Calculated properties

With r²SCAN+rVV10, we obtain for the SnSSe/SnSe2 heterobilayer (SnSSe on top, Se-Sn-S from the bottom) with the top layer slid 1/6 of the long cell diagonal from AbC CbA stacking (sites lettered from the bottom, anions in capitals, strained to a common lattice, AbC AcB is at 1/3) (remark: not checked against measurements) an energy relative to AbC AcB stacking of 55.07 meV per unit cell, an interlayer spacing between the facing atomic planes of 3.587 Å and an electrostatic potential step (vacuum above minus below) of -294.5 mV.
Calculations on a ZrSSe/PtSe2 van der Waals bilayer in AbC CbA stacking, upper ZrSSe layer with S facing PtSe2, Se facing vacuum and Zr in between (sites lettered from the bottom, anions in capitals, strained to a common lattice) with HSE06-D3(BJ) on r²SCAN+rVV10 geometries (remark: not checked against measurements; sensitive to the layer spacing, which this method didn't relax) yield an energy relative to AbC AcB stacking of 114.05 meV per unit cell.
With r²SCAN+rVV10, we obtain for an antiparallel bilayer of CdCl2 on SnSe2 with its upper layer shifted 5/6 of the cell's long diagonal from AbC CbA stacking (sites lettered from the bottom, anions in capitals, strained to a common lattice, AbC AcB is at 1/3) (remark: not checked against measurements) an energy relative to AbC AcB stacking of 41.12 meV per unit cell, an interlayer spacing between the facing atomic planes of 3.520 Å and an electrostatic potential step (vacuum above minus below) of 44.9 mV.